Simulation summary

crystal; case; method; remark; result
H-covered Si(001)-2×1 with unrebonded SB steps; reaction SiHCl(g) + H* → SiH2Cl* (insertion in a surface bond) at a surface Si atom at a step's edge, 4.73 nm² cell; ωB97M-V//r2SCAN+rVV10; not checked against measurements; "ΔE‡ (from the adsorbed state) 0.28 eV; E_TS relative to separated reactants -0.35 eV; activation energy of the reverse reaction 1.81 eV"
α-cristobalite SiO2(101) with 4.9 Q3 silanols per nm²; "etch step (*NH)2(*O)SiF + CH3F(g) → (*NH)(*O)SiF2 + *NH(CH3) (CH3F breaking the Si-N back bond; NH in place of two of the site's O neighbours), 1.63 nm² cell"; RPBE//r2SCAN+rVV10; "r2SCAN+rVV10 missed its lab check on barriers; a lower path may exist"; "barrier height measured from the adsorbed state 3.20 eV; transition state energy with respect to the separated reactants 3.09 eV; reverse barrier height referenced to an intermediate 2.26 eV"